Simulation summary

formula & space group & functional & remark & magnetic moment [μB/atom] \\
\hline
trigonal Ge2 Mn1 Ni2 Y1 & P$\bar{3}$m1 & r2SCAN & - & 0.00 \\
fresnoite-type Ba$_{2}$TiGe$_{2}$O$_{8}$ & P4bm & r2SCAN & - & 0.00 \\
Co3GaC & Pm-3m & r2SCAN & - & 0.58 \\
orthorhombic Ca3 O1 S4 Ti1 & Cmcm & r2SCAN & - & 0.00 \\
orthorhombic Mg1 Ru5 & Pbcm & r2SCAN & the magnetic order is undecided & 0.02 \\
tetragonal Hg1 Mn2 Te2 & I4/mmm & r2SCAN+rVV10 & - & 0.00 \\
monoclinic Cu1 Ga1 O3 & C2/c & r2SCAN & - & 0.00 \\
tetragonal Al1 Cu1 P1 Y1 & P$\bar{4}$m2 & r2SCAN+rVV10 & - & 0.00 \\
triclinic In2 O5 Ta1 & P1 & r2SCAN & - & 0.00 \\
orthorhombic Fe1 I1 Mn1 Se2 & Pmmm & r2SCAN+rVV10 & the magnetic order is undecided & 0.00 \\
orthorhombic B3 Y4 & Pmm2 & r2SCAN & the magnetic order is undecided & 0.23 \\
trigonal C1 Co1 Mg1 & P3m1 & r2SCAN & the magnetic order is undecided & 0.54 \\